Calculated properties

Formula, Case, Functional, Remark, Nearest-neighbour distance from the molecule's H to surface Si [Å], Elevation of the precursor's Ru above the highest non-hydrogen atom of the undisturbed layer [Å], net charge of the adsorbed molecule by Bader charge analysis [e]
a-Si3N4 slab terminated by NH2 (4.3 nm⁻²) and NH (4.3 nm⁻²), "bis(ethylcyclopentadienyl)ruthenium adsorbed on a full inhibitor layer of butylamine (bound by BuNH2 → C4H11N*; 1.7 per nm²), less one molecule per cell,, 1.16 nm² surface unit cell", r2SCAN+rVV10, one patch of a glass that a learned potential made; the slab has a lower form, 2.73, 0.5, -0.01